Relaxed structures from a DFT study of an adlayer of NH2 on Al/Ru-terminated RuAl(110)

They can include metastable forms and reference structures, such as a clean host or a free molecule. Learned potentials proposed many of the starting structures, and made any amorphous part.

A slab (Al32H16N8Ru32), relaxed in rev-vdW-DF2 with the first 32 atoms held:
88
Lattice="10.3674 0 0 -3.4558 9.7744 0 0 0 22.5" pbc="T T F"
Ru 0.864 1.222 6
Al 3.456 1.222 6
Ru 6.048 1.222 6
Al 8.639 1.222 6
Al 0 3.665 6
Ru 2.592 3.665 6
Al 5.184 3.665 6
Ru 7.776 3.665 6
Ru -0.864 6.109 6
Al 1.728 6.109 6
Ru 4.32 6.109 6
Al 6.912 6.109 6
Al -1.728 8.553 6
Ru 0.864 8.553 6
Al 3.456 8.553 6
Ru 6.048 8.553 6
Al 0 0 8.116
Ru 2.592 0 8.116
Al 5.184 0 8.116
Ru 7.776 0 8.116
Ru -0.864 2.444 8.116
Al 1.728 2.444 8.116
Ru 4.32 2.444 8.116
Al 6.912 2.444 8.116
Al -1.728 4.887 8.116
Ru 0.864 4.887 8.116
Al 3.456 4.887 8.116
Ru 6.048 4.887 8.116
Ru -2.592 7.331 8.116
Al 0 7.331 8.116
Ru 2.592 7.331 8.116
Al 5.184 7.331 8.116
Al 8.6 1.149 10.197
Ru 0.834 1.22 10.23
Al 3.415 1.179 10.222
Ru 7.813 3.642 10.234
Al 0.068 3.722 10.184
Ru 2.653 3.677 10.221
Al 5.233 3.735 10.205
Al 6.861 6.037 10.203
Ru -0.926 6.098 10.221
Al 1.659 6.053 10.183
Ru 4.283 6.132 10.234
Al -1.687 8.597 10.222
Ru 0.894 8.555 10.23
Al 3.496 8.625 10.197
Ru 6.006 1.277 10.3
Ru 6.09 8.497 10.302
Ru -0.766 2.428 12.128
Ru 2.492 7.346 12.128
Al 1.819 2.455 12.232
Al -0.093 7.322 12.232
Ru 4.414 2.622 12.276
Ru 7.68 7.153 12.271
Al 0.019 0.007 12.388
Ru 2.594 0.002 12.439
Ru 7.778 0.001 12.413
Al 7.028 2.442 12.377
Al -1.69 4.81 12.376
Al 3.418 4.964 12.376
Al 5.064 7.332 12.379
Al 1.714 9.767 12.387
Ru 0.864 4.888 12.456
Ru 6.049 4.889 12.585
N 1.04 0.023 14.035
N 7.228 1.41 14.022
N 5.119 3.603 14.017
N -0.668 4.844 14.045
N 2.396 4.931 14.045
N 6.978 6.176 14.016
N 4.869 8.366 14.023
N 0.692 9.755 14.035
H 3.978 0.809 14.612
H 1.077 0.86 14.625
H 6.467 1.022 14.591
H 8.058 1.509 14.613
H 5.779 3.086 14.608
H -0.514 4.005 14.612
H 2.283 4.106 14.644
H 4.44 4.082 14.616
H -0.555 5.668 14.646
H 7.657 5.698 14.615
H 2.244 5.769 14.613
H 6.318 6.692 14.608
H 4.039 8.269 14.613
H 5.631 8.753 14.592
H 0.656 8.917 14.623
H -2.247 8.968 14.611

A slab (Al32H16N8Ru32), relaxed in rev-vdW-DF2 with the first 32 atoms held:
88
Lattice="10.3674 0 0 -3.4558 9.7744 0 0 0 22.5" pbc="T T F"
Ru 0.864 1.222 6
Al 3.456 1.222 6
Ru 6.048 1.222 6
Al 8.639 1.222 6
Al 0 3.665 6
Ru 2.592 3.665 6
Al 5.184 3.665 6
Ru 7.776 3.665 6
Ru -0.864 6.109 6
Al 1.728 6.109 6
Ru 4.32 6.109 6
Al 6.912 6.109 6
Al -1.728 8.553 6
Ru 0.864 8.553 6
Al 3.456 8.553 6
Ru 6.048 8.553 6
Al 0 0 8.116
Ru 2.592 0 8.116
Al 5.184 0 8.116
Ru 7.776 0 8.116
Ru -0.864 2.444 8.116
Al 1.728 2.444 8.116
Ru 4.32 2.444 8.116
Al 6.912 2.444 8.116
Al -1.728 4.887 8.116
Ru 0.864 4.887 8.116
Al 3.456 4.887 8.116
Ru 6.048 4.887 8.116
Ru -2.592 7.331 8.116
Al 0 7.331 8.116
Ru 2.592 7.331 8.116
Al 5.184 7.331 8.116
Ru 0.862 1.228 10.239
Al 3.473 1.212 10.24
Al 8.629 1.17 10.249
Ru 7.773 3.635 10.189
Al 0.026 3.691 10.198
Ru 2.588 3.652 10.225
Al 5.181 3.677 10.245
Ru -0.87 6.109 10.155
Al 1.71 6.099 10.221
Ru 4.32 6.132 10.204
Al 6.888 6.075 10.209
Ru 0.888 8.549 10.189
Al -1.714 8.572 10.183
Al 3.468 8.596 10.236
Ru 6.046 1.27 10.283
Ru 6.074 8.518 10.326
Al 8.618 4.879 12.122
Al 3.449 4.937 12.155
Al -0.12 7.313 12.2
Al 5.115 0.002 12.279
Al 1.826 2.432 12.305
Ru -0.727 2.62 12.296
Ru 7.729 7.162 12.336
Ru -0.876 9.651 12.285
Al 10.32 0.12 12.367
Al 7.022 2.397 12.37
Ru 2.404 7.249 12.365
Al 5.042 7.318 12.381
Ru 4.301 9.744 12.419
Ru 4.393 2.59 12.557
Ru 0.802 4.941 12.634
Ru 6.054 4.899 12.62
N -2.377 9.708 13.937
N 7.245 1.384 14.035
N 2.754 2.465 14.018
N 7.031 6.145 14.04
N 4.949 8.357 14.029
N -0.038 3.588 14.067
N 5.361 3.616 14.114
N 1.735 6.203 14.096
H -2.275 8.854 14.49
H 1.102 0.747 14.562
H 6.488 1.008 14.616
H 8.096 1.478 14.596
H 2.956 1.619 14.554
H 0.659 3.11 14.648
H 6.087 3.119 14.644
H 2.796 3.279 14.641
H 6.369 6.68 14.616
H 4.137 8.245 14.641
H 5.72 8.775 14.561
H -0.734 3.993 14.699
H 7.687 5.673 14.668
H 2.423 5.775 14.722
H 1.082 6.721 14.692
H 4.717 4.046 14.788

A slab (Al32H16N8Ru32), relaxed in rev-vdW-DF2 with the first 32 atoms held:
88
Lattice="10.3674 0 0 -3.4558 9.7744 0 0 0 22.5" pbc="T T F"
Ru 0.864 1.222 6
Al 3.456 1.222 6
Ru 6.048 1.222 6
Al 8.639 1.222 6
Al 0 3.665 6
Ru 2.592 3.665 6
Al 5.184 3.665 6
Ru 7.776 3.665 6
Ru -0.864 6.109 6
Al 1.728 6.109 6
Ru 4.32 6.109 6
Al 6.912 6.109 6
Al -1.728 8.553 6
Ru 0.864 8.553 6
Al 3.456 8.553 6
Ru 6.048 8.553 6
Al 0 0 8.116
Ru 2.592 0 8.116
Al 5.184 0 8.116
Ru 7.776 0 8.116
Ru -0.864 2.444 8.116
Al 1.728 2.444 8.116
Ru 4.32 2.444 8.116
Al 6.912 2.444 8.116
Al -1.728 4.887 8.116
Ru 0.864 4.887 8.116
Al 3.456 4.887 8.116
Ru 6.048 4.887 8.116
Ru -2.592 7.331 8.116
Al 0 7.331 8.116
Ru 2.592 7.331 8.116
Al 5.184 7.331 8.116
Ru 0.916 1.177 10.23
Ru 6.075 1.169 10.214
Al 3.521 1.286 10.171
Al 8.69 1.296 10.2
Al -0.01 3.531 10.151
Al 5.147 3.584 10.169
Ru 7.774 3.709 10.207
Al 1.833 6.168 10.175
Al 6.973 6.181 10.202
Al -1.756 8.457 10.217
Al 3.424 8.485 10.238
Ru 2.575 3.679 10.257
Ru -0.793 6.019 10.348
Ru 4.384 6.083 10.29
Ru 0.835 8.55 10.278
Ru 6.012 8.599 10.284
Ru 2.635 0.085 12.12
Ru 0.653 4.928 12.057
Ru 5.978 4.89 12.122
Ru 7.844 0.185 12.238
Al 6.838 2.544 12.176
Al 1.677 2.455 12.337
Al -3.357 9.733 12.347
Al 5.313 0.017 12.386
Ru 4.307 2.442 12.447
Al 3.299 4.868 12.367
Ru 2.562 7.304 12.435
Al 5.151 7.363 12.38
Ru 7.761 7.301 12.46
Al -0.027 7.459 12.477
Ru 9.427 2.434 12.557
Al 8.499 4.822 12.62
N 4.745 0.923 14.018
N 8.416 1.217 13.999
N 0.717 2.654 14.02
N 3.683 3.883 14.002
N 4.126 7.264 14.021
N 7.154 8.754 14.027
N 1.075 7.479 14.072
N -2.063 5.983 14.153
H 3.867 0.774 14.526
H 0.572 3.521 14.545
H 9.079 0.717 14.605
H 7.758 1.706 14.612
H 2.926 3.511 14.586
H 4.498 4.057 14.595
H 4.075 6.421 14.6
H 3.936 8.084 14.603
H 1.206 8.327 14.633
H 6.378 8.375 14.582
H -2.39 8.833 14.627
H 5.45 1.228 14.696
H 0.705 1.872 14.686
H -1.259 6.307 14.7
H 1.213 6.661 14.67
H 7.493 5.92 14.774

A slab (Al32H20N10Ru32), relaxed in rev-vdW-DF2 with the first 32 atoms held:
94
Lattice="10.3674 0 0 -3.4558 9.7744 0 0 0 22.5" pbc="T T F"
Ru 0.864 1.222 6
Al 3.456 1.222 6
Ru 6.048 1.222 6
Al 8.639 1.222 6
Al 0 3.665 6
Ru 2.592 3.665 6
Al 5.184 3.665 6
Ru 7.776 3.665 6
Ru -0.864 6.109 6
Al 1.728 6.109 6
Ru 4.32 6.109 6
Al 6.912 6.109 6
Al -1.728 8.553 6
Ru 0.864 8.553 6
Al 3.456 8.553 6
Ru 6.048 8.553 6
Al 0 0 8.116
Ru 2.592 0 8.116
Al 5.184 0 8.116
Ru 7.776 0 8.116
Ru -0.864 2.444 8.116
Al 1.728 2.444 8.116
Ru 4.32 2.444 8.116
Al 6.912 2.444 8.116
Al -1.728 4.887 8.116
Ru 0.864 4.887 8.116
Al 3.456 4.887 8.116
Ru 6.048 4.887 8.116
Ru -2.592 7.331 8.116
Al 0 7.331 8.116
Ru 2.592 7.331 8.116
Al 5.184 7.331 8.116
Ru 0.902 1.22 10.204
Al 8.691 1.281 10.168
Al -0.021 3.647 10.226
Al 5.128 3.606 10.199
Ru 7.744 3.662 10.166
Ru -0.826 6.108 10.204
Al 6.963 6.168 10.168
Al -1.749 8.534 10.226
Al 3.4 8.493 10.199
Ru 6.016 8.55 10.166
Ru 6.095 1.192 10.317
Al 3.486 1.271 10.276
Ru 2.537 3.688 10.285
Ru 4.367 6.08 10.317
Al 1.758 6.158 10.276
Ru 0.809 8.575 10.285
Al 8.629 4.855 12.102
Al 6.902 9.743 12.102
Ru 7.886 0.138 12.199
Ru 6.158 5.025 12.2
Al 5.005 0.095 12.304
Al 1.807 2.339 12.291
Al 6.95 2.574 12.346
Al 3.276 4.982 12.304
Al 0.079 7.226 12.291
Al 5.222 7.46 12.346
Ru 4.459 2.635 12.435
Ru 2.73 7.522 12.435
Ru 9.49 2.39 12.601
Ru 0.678 4.689 12.558
Ru 7.762 7.277 12.601
Ru -1.05 9.576 12.558
N 3.698 4.057 13.934
N 1.968 8.944 13.934
N 8.658 0.98 13.987
N 2.164 1.442 13.998
N 5.949 2.272 13.994
N 6.93 5.867 13.987
N 0.435 6.329 13.998
N 4.221 7.16 13.993
N 0.028 3.484 14.15
N -1.7 8.371 14.15
H 5.776 1.384 14.475
H 3.043 1.563 14.508
H 2.913 3.718 14.505
H 4.047 6.274 14.476
H 1.314 6.449 14.508
H 1.183 8.605 14.503
H 9.309 0.474 14.597
H 7.955 1.428 14.586
H 4.486 4.28 14.55
H 7.581 5.361 14.597
H 6.227 6.315 14.586
H 2.756 9.165 14.552
H 1.449 1.103 14.653
H 0.718 2.969 14.707
H 5.914 3.031 14.682
H -0.28 5.99 14.653
H -1.01 7.856 14.707
H 4.187 7.92 14.68
H -0.608 3.952 14.805
H -2.337 8.839 14.805

A slab (Al32H20N10Ru32), relaxed in rev-vdW-DF2 with the first 32 atoms held:
94
Lattice="10.3674 0 0 -3.4558 9.7744 0 0 0 22.5" pbc="T T F"
Ru 0.864 1.222 6
Al 3.456 1.222 6
Ru 6.048 1.222 6
Al 8.639 1.222 6
Al 0 3.665 6
Ru 2.592 3.665 6
Al 5.184 3.665 6
Ru 7.776 3.665 6
Ru -0.864 6.109 6
Al 1.728 6.109 6
Ru 4.32 6.109 6
Al 6.912 6.109 6
Al -1.728 8.553 6
Ru 0.864 8.553 6
Al 3.456 8.553 6
Ru 6.048 8.553 6
Al 0 0 8.116
Ru 2.592 0 8.116
Al 5.184 0 8.116
Ru 7.776 0 8.116
Ru -0.864 2.444 8.116
Al 1.728 2.444 8.116
Ru 4.32 2.444 8.116
Al 6.912 2.444 8.116
Al -1.728 4.887 8.116
Ru 0.864 4.887 8.116
Al 3.456 4.887 8.116
Ru 6.048 4.887 8.116
Ru -2.592 7.331 8.116
Al 0 7.331 8.116
Ru 2.592 7.331 8.116
Al 5.184 7.331 8.116
Ru 6.07 1.198 10.237
Al 3.479 1.291 10.199
Al 8.673 1.266 10.21
Al -0.035 3.622 10.21
Al 5.159 3.597 10.199
Ru 2.569 3.69 10.237
Ru 4.362 6.089 10.219
Al 6.977 6.149 10.207
Al 1.788 6.171 10.163
Al -1.794 8.514 10.207
Al 3.395 8.491 10.163
Ru 0.821 8.573 10.219
Ru 0.887 1.204 10.301
Ru 7.751 3.684 10.301
Ru -0.804 6.094 10.274
Ru 5.986 8.568 10.274
Ru 2.609 0.05 12.191
Ru 6.029 4.838 12.191
Ru 1.011 5.084 12.213
Ru 4.172 9.578 12.213
Al 0.01 0.014 12.344
Al 3.539 4.909 12.29
Al 8.628 4.874 12.344
Al 5.275 7.265 12.34
Al -0.092 7.397 12.341
Al 1.644 9.754 12.29
Al 6.936 2.283 12.351
Ru -0.864 2.444 12.377
Ru 4.32 2.444 12.403
Al 1.703 2.605 12.351
Ru -2.592 7.331 12.406
Ru 2.591 7.331 12.546
N 4.606 5.042 13.93
N 0.577 9.621 13.93
N -0.274 1.018 13.982
N 5.929 2.313 13.998
N 2.71 2.575 13.998
N 8.912 3.87 13.982
N 1.717 6.015 13.993
N -1.102 7.151 14.022
N 6.285 7.51 14.022
N 3.466 8.648 13.993
H 4.666 5.894 14.498
H -1.226 6.272 14.536
H 6.408 8.39 14.536
H 0.518 8.769 14.498
H 4.027 0.657 14.553
H 9.253 0.908 14.554
H 0.488 1.366 14.572
H 5.979 1.471 14.58
H 2.707 1.767 14.625
H 5.933 3.123 14.624
H 2.659 3.419 14.579
H 8.15 3.521 14.571
H -0.614 3.98 14.554
H 4.611 4.231 14.552
H 2.423 5.576 14.595
H 0.984 6.412 14.593
H 6.526 6.732 14.641
H -1.343 7.93 14.642
H 4.198 8.251 14.593
H 2.76 9.086 14.595

A slab (Al32H20N10Ru32), relaxed in rev-vdW-DF2 with the first 32 atoms held:
94
Lattice="10.3674 0 0 -3.4558 9.7744 0 0 0 22.5" pbc="T T F"
Ru 0.864 1.222 6
Al 3.456 1.222 6
Ru 6.048 1.222 6
Al 8.639 1.222 6
Al 0 3.665 6
Ru 2.592 3.665 6
Al 5.184 3.665 6
Ru 7.776 3.665 6
Ru -0.864 6.109 6
Al 1.728 6.109 6
Ru 4.32 6.109 6
Al 6.912 6.109 6
Al -1.728 8.553 6
Ru 0.864 8.553 6
Al 3.456 8.553 6
Ru 6.048 8.553 6
Al 0 0 8.116
Ru 2.592 0 8.116
Al 5.184 0 8.116
Ru 7.776 0 8.116
Ru -0.864 2.444 8.116
Al 1.728 2.444 8.116
Ru 4.32 2.444 8.116
Al 6.912 2.444 8.116
Al -1.728 4.887 8.116
Ru 0.864 4.887 8.116
Al 3.456 4.887 8.116
Ru 6.048 4.887 8.116
Ru -2.592 7.331 8.116
Al 0 7.331 8.116
Ru 2.592 7.331 8.116
Al 5.184 7.331 8.116
Ru 0.904 1.247 10.187
Al 8.678 1.284 10.162
Al 5.13 3.62 10.207
Al -0.036 3.669 10.24
Ru 7.759 3.682 10.217
Ru -0.856 6.093 10.233
Al 6.924 6.142 10.163
Al 3.4 8.487 10.203
Ru 6.001 8.55 10.152
Al -1.727 8.562 10.201
Ru 6.087 1.186 10.272
Al 3.496 1.261 10.265
Ru 2.53 3.674 10.281
Al 1.745 6.146 10.273
Ru 4.347 6.086 10.312
Ru 0.823 8.569 10.281
Al 0.026 0.01 12.067
Ru 7.927 0.082 12.183
Ru 6.116 4.949 12.192
Al 5.077 0.062 12.291
Al 1.814 2.357 12.332
Al 6.933 2.471 12.292
Al 8.572 4.909 12.296
Al 3.295 4.962 12.293
Al 0.093 7.242 12.268
Ru -2.562 7.452 12.286
Ru 4.435 2.559 12.415
Al 5.3 7.382 12.401
Ru 2.749 7.488 12.441
Ru 0.686 4.678 12.535
Ru 9.51 2.339 12.582
Ru -0.97 9.679 12.589
N 3.734 4.028 13.916
N 1.964 8.899 13.944
N 8.672 0.944 13.98
N 5.941 2.181 13.957
N 7.51 4.906 13.953
N 0.346 6.322 13.964
N 4.235 7.119 13.996
N -1.821 8.375 14.037
N 2.151 1.467 14.067
N -0.025 3.493 14.111
H 5.799 1.277 14.42
H 2.942 3.754 14.51
H 4.534 4.258 14.516
H 7.339 5.769 14.475
H 4.133 6.23 14.491
H 1.199 6.428 14.518
H 1.157 8.575 14.49
H 9.318 0.437 14.594
H 7.965 1.388 14.578
H 3.018 1.602 14.595
H 7.458 4.099 14.585
H -0.409 5.981 14.571
H -1.144 7.839 14.592
H 2.741 9.084 14.585
H 1.432 1.109 14.708
H 5.823 2.914 14.662
H 0.651 3.008 14.711
H -0.7 3.985 14.711
H 4.254 7.875 14.688
H -2.453 8.843 14.696

A slab (Al32H20N10Ru32), relaxed in rev-vdW-DF2 with the first 32 atoms held:
94
Lattice="10.3674 0 0 -3.4558 9.7744 0 0 0 22.5" pbc="T T F"
Ru 0.864 1.222 6
Al 3.456 1.222 6
Ru 6.048 1.222 6
Al 8.639 1.222 6
Al 0 3.665 6
Ru 2.592 3.665 6
Al 5.184 3.665 6
Ru 7.776 3.665 6
Ru -0.864 6.109 6
Al 1.728 6.109 6
Ru 4.32 6.109 6
Al 6.912 6.109 6
Al -1.728 8.553 6
Ru 0.864 8.553 6
Al 3.456 8.553 6
Ru 6.048 8.553 6
Al 0 0 8.116
Ru 2.592 0 8.116
Al 5.184 0 8.116
Ru 7.776 0 8.116
Ru -0.864 2.444 8.116
Al 1.728 2.444 8.116
Ru 4.32 2.444 8.116
Al 6.912 2.444 8.116
Al -1.728 4.887 8.116
Ru 0.864 4.887 8.116
Al 3.456 4.887 8.116
Ru 6.048 4.887 8.116
Ru -2.592 7.331 8.116
Al 0 7.331 8.116
Ru 2.592 7.331 8.116
Al 5.184 7.331 8.116
Al 3.44 1.245 10.19
Ru 6.048 1.207 10.214
Al 8.667 1.275 10.211
Al 0.004 3.66 10.248
Ru 2.592 3.677 10.239
Al 5.182 3.652 10.157
Al 1.747 6.112 10.232
Ru 4.334 6.115 10.217
Al 6.967 6.155 10.216
Al -1.787 8.527 10.204
Al 3.388 8.501 10.155
Ru 0.836 8.558 10.224
Ru 0.861 1.213 10.262
Ru 7.765 3.693 10.286
Ru -0.803 6.103 10.282
Ru 5.987 8.573 10.26
Ru 2.606 0.027 12.24
Ru 4.439 2.478 12.246
Ru 6.009 4.844 12.199
Ru 4.162 9.594 12.194
Al -0.007 0.036 12.309
Al 7.019 2.274 12.327
Al 1.841 2.445 12.291
Al 3.514 4.941 12.255
Al 8.602 4.898 12.321
Al 5.279 7.281 12.32
Al 1.62 9.76 12.326
Ru -0.859 2.477 12.365
Al -0.062 7.317 12.354
Ru -2.581 7.365 12.407
Ru 1.042 4.957 12.537
Ru 2.582 7.373 12.559
N 5.909 2.34 13.924
N 4.544 4.998 13.924
N -0.273 1 13.962
N 1.654 3.4 13.965
N 8.82 3.881 13.966
N -1.112 7.192 14.035
N 6.266 7.51 14.006
N 3.445 8.698 13.98
N 0.541 9.743 13.979
N 1.684 6.239 14.069
H 3.828 0.818 14.521
H 9.256 0.892 14.54
H 5.922 1.502 14.515
H 5.967 3.162 14.532
H 8.029 3.538 14.52
H 2.453 3.713 14.526
H 4.584 4.186 14.545
H 4.578 5.849 14.496
H 6.391 8.388 14.522
H 0.535 1.198 14.562
H 0.903 3.124 14.603
H -0.776 4.084 14.609
H -1.278 6.335 14.575
H 0.955 6.681 14.644
H 6.491 6.725 14.623
H -1.348 7.997 14.622
H 4.182 8.281 14.562
H 0.435 8.923 14.585
H 2.745 9.125 14.598
H 2.366 5.789 14.693

A slab (Al32H24N12Ru32), relaxed in rev-vdW-DF2 with the first 32 atoms held:
100
Lattice="10.3674 0 0 -3.4558 9.7744 0 0 0 22.5" pbc="T T F"
Ru 0.864 1.222 6
Al 3.456 1.222 6
Ru 6.048 1.222 6
Al 8.639 1.222 6
Al 0 3.665 6
Ru 2.592 3.665 6
Al 5.184 3.665 6
Ru 7.776 3.665 6
Ru -0.864 6.109 6
Al 1.728 6.109 6
Ru 4.32 6.109 6
Al 6.912 6.109 6
Al -1.728 8.553 6
Ru 0.864 8.553 6
Al 3.456 8.553 6
Ru 6.048 8.553 6
Al 0 0 8.116
Ru 2.592 0 8.116
Al 5.184 0 8.116
Ru 7.776 0 8.116
Ru -0.864 2.444 8.116
Al 1.728 2.444 8.116
Ru 4.32 2.444 8.116
Al 6.912 2.444 8.116
Al -1.728 4.887 8.116
Ru 0.864 4.887 8.116
Al 3.456 4.887 8.116
Ru 6.048 4.887 8.116
Ru -2.592 7.331 8.116
Al 0 7.331 8.116
Ru 2.592 7.331 8.116
Al 5.184 7.331 8.116
Ru 0.841 1.232 10.225
Ru 6.065 1.204 10.224
Al 8.632 1.211 10.191
Ru 7.793 3.648 10.224
Al -0.008 3.655 10.191
Ru 2.569 3.676 10.224
Ru -0.847 6.091 10.225
Al 1.72 6.099 10.191
Ru 4.297 6.12 10.224
Ru 0.881 8.535 10.225
Al 3.448 8.542 10.191
Ru 6.025 8.563 10.225
Al 3.465 1.235 10.266
Al 5.193 3.679 10.266
Al 6.921 6.123 10.266
Al -1.719 8.566 10.266
Al 5.159 0.028 12.229
Al 1.762 2.43 12.229
Al 6.887 2.471 12.228
Al 3.49 4.874 12.229
Al 8.615 4.915 12.229
Al 5.218 7.317 12.229
Al -0.025 7.359 12.229
Al -3.422 9.761 12.229
Ru 2.667 0.107 12.418
Ru 4.395 2.551 12.417
Ru 6.123 4.994 12.417
Ru -2.517 7.438 12.418
Ru 9.453 2.373 12.514
Ru 0.814 4.816 12.514
Ru 2.541 7.26 12.514
Ru 4.27 9.703 12.514
N 1.887 1.471 13.933
N 5.94 2.27 13.932
N 3.615 3.914 13.932
N 7.668 4.713 13.932
N 5.342 6.358 13.932
N -0.971 7.157 13.932
N 7.071 8.801 13.933
N 0.756 9.601 13.932
N 8.596 1.16 13.99
N -0.044 3.604 13.99
N 1.684 6.048 13.99
N 3.412 8.492 13.99
H 1.056 1.133 14.428
H 5.899 1.373 14.427
H 2.784 3.576 14.428
H 7.627 3.817 14.428
H 4.511 6.02 14.428
H -1.012 6.261 14.428
H 6.239 8.463 14.429
H 0.715 8.705 14.429
H 4.098 0.581 14.616
H 9.271 0.665 14.585
H 2.636 1.613 14.616
H 7.904 1.631 14.584
H 5.825 3.024 14.615
H 0.63 3.109 14.585
H -0.736 4.075 14.585
H 4.365 4.057 14.616
H 7.553 5.468 14.615
H 2.359 5.552 14.585
H 0.993 6.519 14.585
H 6.092 6.5 14.616
H -1.086 7.911 14.616
H 4.086 7.996 14.584
H -2.547 8.944 14.617
H 2.72 8.963 14.585

A slab (Al32H24N12Ru32), relaxed in rev-vdW-DF2 with the first 32 atoms held:
100
Lattice="10.3674 0 0 -3.4558 9.7744 0 0 0 22.5" pbc="T T F"
Ru 0.864 1.222 6
Al 3.456 1.222 6
Ru 6.048 1.222 6
Al 8.639 1.222 6
Al 0 3.665 6
Ru 2.592 3.665 6
Al 5.184 3.665 6
Ru 7.776 3.665 6
Ru -0.864 6.109 6
Al 1.728 6.109 6
Ru 4.32 6.109 6
Al 6.912 6.109 6
Al -1.728 8.553 6
Ru 0.864 8.553 6
Al 3.456 8.553 6
Ru 6.048 8.553 6
Al 0 0 8.116
Ru 2.592 0 8.116
Al 5.184 0 8.116
Ru 7.776 0 8.116
Ru -0.864 2.444 8.116
Al 1.728 2.444 8.116
Ru 4.32 2.444 8.116
Al 6.912 2.444 8.116
Al -1.728 4.887 8.116
Ru 0.864 4.887 8.116
Al 3.456 4.887 8.116
Ru 6.048 4.887 8.116
Ru -2.592 7.331 8.116
Al 0 7.331 8.116
Ru 2.592 7.331 8.116
Al 5.184 7.331 8.116
Ru 0.842 1.235 10.231
Al 3.456 1.222 10.241
Ru 6.069 1.208 10.231
Al 8.639 1.222 10.194
Al 0 3.665 10.194
Ru 2.57 3.679 10.231
Al 5.184 3.665 10.241
Ru 7.797 3.652 10.231
Ru -0.842 6.096 10.231
Al 1.728 6.109 10.194
Ru 4.298 6.122 10.231
Al 6.911 6.109 10.241
Ru 0.886 8.539 10.231
Al -1.728 8.553 10.241
Al 3.456 8.553 10.194
Ru 6.026 8.566 10.231
Al 0.077 0.007 12.265
Al 1.805 2.45 12.265
Al 6.835 2.437 12.265
Al 3.534 4.894 12.264
Al 8.563 4.88 12.265
Al -0.076 7.324 12.265
Al 5.261 7.337 12.265
Al 1.651 9.767 12.265
Ru 2.592 0 12.353
Ru 4.32 2.444 12.353
Ru 6.048 4.887 12.353
Ru -2.591 7.331 12.353
Ru 7.776 0 12.507
Ru -0.863 2.444 12.507
Ru 0.865 4.887 12.507
Ru 2.593 7.331 12.507
N 1.056 0.219 13.96
N 8.641 1.222 13.986
N 5.856 2.223 13.959
N 2.784 2.664 13.959
N 0 3.666 13.986
N 7.583 4.668 13.96
N 4.512 5.106 13.96
N 1.729 6.108 13.986
N -1.056 7.11 13.959
N 6.24 7.552 13.959
N 3.455 8.553 13.986
N 0.672 9.555 13.96
H 1.12 1.105 14.472
H 5.793 1.336 14.469
H 2.848 3.551 14.469
H 7.52 3.782 14.472
H 4.576 5.992 14.472
H -1.119 6.223 14.469
H 6.303 8.438 14.469
H 0.609 8.669 14.472
H 3.983 0.538 14.633
H 9.36 0.792 14.582
H 7.923 1.65 14.584
H 2.928 1.908 14.633
H 5.712 2.979 14.634
H 0.718 3.237 14.584
H -0.719 4.095 14.582
H 4.657 4.348 14.633
H 7.439 5.425 14.633
H 2.449 5.679 14.582
H 1.011 6.537 14.584
H 6.384 6.795 14.633
H -1.2 7.866 14.633
H 4.174 8.125 14.584
H 2.736 8.982 14.582
H -2.254 9.236 14.633

A slab (Al32H24N12Ru32), relaxed in rev-vdW-DF2 with the first 32 atoms held:
100
Lattice="10.3674 0 0 -3.4558 9.7744 0 0 0 22.5" pbc="T T F"
Ru 0.864 1.222 6
Al 3.456 1.222 6
Ru 6.048 1.222 6
Al 8.639 1.222 6
Al 0 3.665 6
Ru 2.592 3.665 6
Al 5.184 3.665 6
Ru 7.776 3.665 6
Ru -0.864 6.109 6
Al 1.728 6.109 6
Ru 4.32 6.109 6
Al 6.912 6.109 6
Al -1.728 8.553 6
Ru 0.864 8.553 6
Al 3.456 8.553 6
Ru 6.048 8.553 6
Al 0 0 8.116
Ru 2.592 0 8.116
Al 5.184 0 8.116
Ru 7.776 0 8.116
Ru -0.864 2.444 8.116
Al 1.728 2.444 8.116
Ru 4.32 2.444 8.116
Al 6.912 2.444 8.116
Al -1.728 4.887 8.116
Ru 0.864 4.887 8.116
Al 3.456 4.887 8.116
Ru 6.048 4.887 8.116
Ru -2.592 7.331 8.116
Al 0 7.331 8.116
Ru 2.592 7.331 8.116
Al 5.184 7.331 8.116
Ru 0.84 1.23 10.244
Al 3.422 1.173 10.217
Ru 6.024 1.23 10.244
Al 8.605 1.174 10.217
Ru 2.608 3.645 10.244
Ru 7.791 3.645 10.244
Al 0.044 3.727 10.187
Al 5.227 3.727 10.187
Ru -0.888 6.117 10.244
Al 1.694 6.061 10.217
Ru 4.295 6.117 10.244
Al 6.878 6.061 10.217
Ru 0.879 8.532 10.244
Ru 6.063 8.532 10.244
Al -1.684 8.615 10.187
Al 3.5 8.614 10.187
Ru -0.77 2.575 12.207
Ru 4.412 2.575 12.207
Ru -2.499 7.463 12.207
Ru 2.686 7.462 12.207
Al 5.08 0.081 12.282
Al 10.263 0.082 12.283
Al 1.84 2.372 12.283
Al 7.022 2.373 12.282
Al 3.351 4.969 12.282
Al 8.536 4.968 12.282
Al 0.111 7.26 12.282
Al 5.296 7.26 12.283
Ru 0.818 4.822 12.7
Ru 6.001 4.822 12.7
Ru -0.91 9.71 12.7
Ru 4.274 9.709 12.7
N 1.922 1.508 14.044
N 7.124 1.515 14.044
N -0.159 3.449 14.021
N 5.033 3.443 14.021
N 2.51 4.759 14.044
N 7.694 4.778 14.044
N 0.212 6.402 14.044
N 5.377 6.395 14.044
N -1.879 8.331 14.021
N 3.297 8.336 14.021
N 5.965 9.645 14.044
N 0.782 9.665 14.044
H 1.126 1.153 14.585
H 6.343 1.155 14.604
H 0.535 2.988 14.617
H 5.73 2.979 14.611
H 2.44 3.889 14.585
H 4.367 3.944 14.617
H 7.614 3.921 14.604
H -0.829 3.951 14.611
H -0.57 6.042 14.603
H 4.58 6.04 14.584
H -1.181 7.866 14.611
H 3.991 7.875 14.617
H -2.545 8.831 14.617
H 0.702 8.808 14.604
H 2.627 8.839 14.611
H 5.896 8.775 14.585
H 4.163 0.695 14.674
H 9.333 0.659 14.693
H 2.695 1.688 14.692
H 7.908 1.714 14.674
H 2.422 5.547 14.692
H 7.62 5.583 14.673
H 0.995 6.6 14.674
H 6.149 6.575 14.693
